Simulation summary

Task: estimate the HISS result for an O vacancy near the interface of HfO2 on GaAs(110) (4.2 Å into the amorphous HfO2 from interface 1, the upper (110) face of GaAs against HfO2, at a site bonded to 4 Hf) (remark: one site in one model; the glass itself may hold the carrier; includes a wider rearrangement of the stack; the same calculation in HSE06 missed its lab check).
Answer: 0/-1 CTL relative to the GaAs VBM 1.60 eV